TASK on r²SCAN+rVV10 geometries gives an MFM capacitor at 0 V (ferroelectric: tetragonal P4mm PbTiO$_3$ (001), both electrodes: Pt (001)) (17 cation planes thick, ending in TiO2, fcc Pt strained to fit the film, abrupt single-domain model, with Zr in place of all the outermost cations at its top interface, polarized away from the top interface) (remark: not checked against measurements) an E$_z$ in the film (+z along the out-of-plane polarization) of 0.1 MV/cm. TASK on r²SCAN+rVV10 geometries predicts that the Mo(110)/P21/c-Hf$_{0.5}$Zr$_{0.5}$O$_2$(001)/Mo(110) heterostructure in short circuit (8 cation planes thick, ordered alloy, clamped to the polar phase's lattice, twofold axis a along the polar phase's long axis, bcc Mo strained to fit the film, abrupt single-domain model) (remark: not checked against measurements) has an out-of-plane E-field magnitude inside the film of 0.2 MV/cm. TASK on r²SCAN+rVV10 geometries predicts that a shorted capacitor of wurtzite Al0.86Sc0.14N (0001) between Mo(111) electrodes (8 cation planes thick, ordered alloy with zigzag chains of the rarer cation, bcc Mo strained to fit the film, abrupt single-domain model) (remark: not checked against measurements; the electrode is strained by up to 5.8%) has an E$_z$ in the film (+z along the out-of-plane polarization) of -1.6 MV/cm. TASK on r²SCAN+rVV10 geometries predicts that tetragonal (P4mm) BaTiO$_3$(001) sandwiched between RuO$_2$-terminated SrRuO$_3$(001) electrodes under short-circuit conditions (9 cation planes thick, ending in BaO, cubic perovskite SrRuO3 strained to fit the film, abrupt single-domain model, polarity named as it started) (remark: not checked against measurements; the film is so thin that its interfaces distort its middle; the film lost most of its polarization as it relaxed) has an E$_z$ in the film (+z along the out-of-plane polarization) of -0.4 MV/cm. r²SCAN+rVV10 predicts that a wurtzite-type Al$_{0.67}$Sc$_{0.33}$N(0001) capacitor with Al-terminated IrAl(001) electrodes at zero bias (8 cation planes thick, ordered alloy with zigzag chains of the rarer cation, CsCl-type IrAl strained to fit the film, abrupt single-domain model) (remark: not checked against measurements; the electrode is strained by up to 5.7%) has an E$_z$ in the film (+z along the out-of-plane polarization) of 7.1 MV/cm. RPBE on r²SCAN+rVV10 geometries gives a ferroelectric Pca2_1 ZrO$_2$(001) film sandwiched between Zr(0001) electrodes under short-circuit conditions (8 cation planes thick, hcp Zr strained to fit the film, abrupt single-domain model, polarization counted from cubic fluorite) (remark: not checked against measurements; the electrode is strained by up to 6.2%; an electrode reconstructed) an E$_z$ in the film (+z along the out-of-plane polarization) of 1.1 MV/cm. LDA on r²SCAN+rVV10 geometries gives a ferroelectric Pca2_1 Hf$_{0.5}$Zr$_{0.5}$O$_2$(001) film sandwiched between W(110) electrodes under short-circuit conditions (8 cation planes thick, ordered alloy, at -1% biaxial strain, bcc W strained to fit the film, abrupt single-domain model, polarization counted from cubic fluorite) (remark: not checked against measurements) an E$_z$ in the film (+z along the out-of-plane polarization) of 1.0 MV/cm. TASK on r²SCAN+rVV10 geometries gives a shorted capacitor of tetragonal (P4mm) KNbO3 (001) between Ir-ended IrAl(001) electrodes (17 cation planes thick, ending in NbO2, CsCl-type IrAl strained to fit the film, abrupt single-domain model) (remark: not checked against measurements; the electrode is strained by up to 6.1%; sensitive to the k-mesh; carriers spilled into the film in r2SCAN+rVV10, so barriers and fields reflect a pinned band edge, not the interface) an E$_z$ in the film (+z along the out-of-plane polarization) of -2.4 MV/cm.